When Y2Rh3Cu in R-3m is calculated with DFT (r2SCAN) (remark: metallic, and in good metals electrons carry most of the heat), the electronic heat conductivity λ_e at 300 K by the Wiedemann–Franz–Lorenz law is 25 W/m-K, the K/G is 2.99, the compressional wave velocity is 4.92 km/s, the transverse speed of sound is 2.37 km/s, the mean sound speed is 2.66 km/s, the T_D is 307 K and the amorphous limit of the lattice thermal conductivity is 0.81 W/m-K. We ran DFT (r2SCAN) on Ca2Ag3AuGa4 in P-4m2 and found that its N(E_F) is 0.40 per eV per atom. We ran DFT (r2SCAN) on tetragonal ZrTi2InC in #123 and found that its unscreened free-electron (Drude) plasma energy is 2.88 eV, its lowest-energy plasmon is 16.19 eV, its total solar absorptance of an opaque surface is 51 %, its T_lum (film thickness 10 nm) is 18 %, its width of the energy range where the principal components of Re ε differ in sign is 0.00 eV and its mean interband ε″ (800–2500 nm) is 19. We ran r2SCAN+rVV10 shifted to the HSE06 gap on monoclinic CsMnNpS3 in #11 and found that its theoretical energy difference ΔE (absorption onset minus band gap) is 0.18 eV, its direct absorption edge (α = 10 μm⁻¹) is 2.03 eV, its optical absorption coefficient for vertical transitions at a wavelength of 589 nm is 11 per μm and its ideal solar cell efficiency for a 0.5 μm thick absorber with direct absorption only is 23.5 %.